Computed values

intermetallic Ta4W3Mo4 (100) in C2/m, film 14.3 angstroms in thickness by LDA (remark: doubtful: it includes the strain energy of another functional's geometry) -> surface energy 3.72 J/m²
cesium rubidium bromide (CsRb4Br5) in Immm, (010)-oriented surface, film 10.4 angstroms in thickness by r²SCAN+D4+SOC (remark: doubtful: it includes the strain energy of another functional's geometry) -> surface energy 0.13 J/m²
intermetallic ZrAuGa (010) in Pnma, film 8.0 angstroms in thickness by WC (remark: doubtful: it includes the strain energy of another functional's geometry) -> surface energy 1.98 J/m²
yttrium molybdenum oxide (YMoO3) in Pnma, (100)-oriented surface, film 11.8 angstroms in thickness by HISS (remark: not the ground state; doubtful: it includes the strain energy of another functional's geometry) -> surface energy 1.65 J/m²
SrZn2InGa in I4mm, (100) surface, 8.8 Å film by r²SCAN+SOC (remark: doubtful: it includes the strain energy of another functional's geometry) -> surface energy 0.89 J/m²
intermetallic La2NiGa6 (110) in Fm-3m, film 9.4 angstroms in thickness by HSE06 (remark: doubtful: it includes the strain energy of another functional's geometry) -> surface energy 1.10 J/m²
MnPt6Ni5 in P2/m, (001) surface, 12.9 Å film by HSE06 (remark: doubtful: it includes the strain energy of another functional's geometry) -> surface energy 1.41 J/m²
intermetallic Mn5Co2 (110) in C2/c, film 7.9 angstroms in thickness by MEAM (force field) -> surface energy 1.72 J/m²
double perovskite Sc2MnNiO6 (010), film 8.0 angstroms in thickness by PBEsol (remark: not the ground state) -> surface energy 1.59 J/m²
intermetallic Ag8In3 (100) in C2/m, film 13.5 angstroms in thickness by r²SCAN+D3(BJ)-ATM+SOC (remark: doubtful: it includes the strain energy of another functional's geometry) -> surface energy 1.18 J/m²
LiCNS (010) in Pnma, film 9.1 angstroms in thickness by r2SCAN -> surface energy 0.15 J/m²
AuSn in Pnma, (100) surface, 8.7 Å film by r2SCAN -> surface energy 0.65 J/m²
In3Al2N4As (11-20) in R3m, film 5.3 angstroms in thickness by HSE06 (remark: doubtful: it includes the strain energy of another functional's geometry) -> surface energy 1.07 J/m²
TiCoNiZn in F-43m, (110) surface, 6.1 Å film by SevenNet-l3i5 (machine-learned potential) -> surface energy 1.47 J/m²
magnesium chromium oxide (Mg2Cr2O7) in C2/m, (110)-oriented surface, film 4.9 angstroms in thickness by PET-OMat-S (machine-learned potential) -> surface energy 0.53 J/m²
Cu2O3 in Fdd2, (010) surface, 11.9 Å film by LDA+U (remark: doubtful: it includes the strain energy of another functional's geometry) -> surface energy 1.67 J/m²
ReB2-type ruthenium diboride (10-10), film 7.5 angstroms in thickness by r²SCAN+rVV10 (remark: doubtful: it includes the strain energy of another functional's geometry) -> surface energy 2.65 J/m²
tantalum niobium oxide (TaNbO5) in P21/m, (010)-oriented surface, film 5.7 angstroms in thickness by PBEsol -> surface energy 0.72 J/m²
AlB2-type gadolinium diboride (11-20), film 6.5 angstroms in thickness by HSE06 (remark: doubtful: it includes the strain energy of another functional's geometry) -> surface energy 1.81 J/m²
strontium aluminum oxide (Sr2AlO4) in I4/mmm, (001)-oriented surface, film 12.4 angstroms in thickness by PBEsol -> surface energy 0.63 J/m²
lead tin selenide (Pb3SnSe4) in C2/m, (010)-oriented surface, film 10.7 angstroms in thickness by PBEsol -> surface energy 0.48 J/m²
niobium cobalt silicide (NbCoSi) in P4/nmm, (001)-oriented surface, film 18.5 angstroms in thickness by HSE06 (remark: doubtful: it includes the strain energy of another functional's geometry) -> surface energy 2.71 J/m²
intermetallic Ru5Ir (10-10) in P-62m, film 16.2 angstroms in thickness by HSE06 (remark: doubtful: it includes the strain energy of another functional's geometry) -> surface energy 3.93 J/m²
intermetallic LaAg2Al2 (100) in P4/nmm, film 13.2 angstroms in thickness by HSEsol (remark: doubtful: it includes the strain energy of another functional's geometry) -> surface energy 1.28 J/m²